| crystal | space group | method | result |
|---|---|---|---|
| Fe2P3Se | Pm, #6 | DFT-r2SCAN | atomic volume 14 Å³ per atom |
| MnH2Se2O8 | P21/c, #14 | r2SCAN+U | mean net atomic charge of Mn from Bader analysis 1.66 e; mean net atomic charge of H from Bader analysis 0.66 e; mean net atomic charge of Se from Bader analysis 2.99 e; mean net atomic charge of O from Bader analysis -1.12 e |
| MgNiCrO(PO4)2 | Pnma, #62 | r2SCAN+U | conduction-band effective mass along b 6.0 m_e; electron effective mass along [001] 36 m_e |
| Cs2Ag2UTe4 | C2/m, #12 | r2SCAN+rVV10 | hole mass along the b-axis 0.34 m_e; m_h* (8° from a) 1.6 m_e; effective hole mass along a direction tilted 8° from the normal to the a–b plane 8.9 m_e |
| Ba5Ga2Al3Pb | P-6m2, #187 | DFT-r2SCAN | Al quadrupolar coupling magnitude 3.97 MHz; maximum aluminum nuclear quadrupole resonance (NQR) frequency 1.12 MHz; electric field gradient V_zz at Pb 4.82 ×10²¹ V/m²; η of the EFG at Pb 0.00 |
| TiIr | Cmcm, #63 | DFT-r2SCAN | density of states at the Fermi level 0.73 per eV per atom |
| Ba2GaSn3 | Cm, #8 | DFT-r2SCAN | mean net atomic charge of Ba from Bader analysis 1.23 e; mean net atomic charge of Ga from Bader analysis -0.48 e; mean net atomic charge of Sn from Bader analysis -0.66 e |
| Sr3BiV3O12 | C2/m, #12 | DFT-r2SCAN | electric field gradient V_zz at Bi -16.9 ×10²¹ V/m²; η of the EFG at Bi 0.65; Bi quadrupolar coupling magnitude 172 MHz; maximum bismuth nuclear quadrupole resonance (NQR) frequency 27.7 MHz |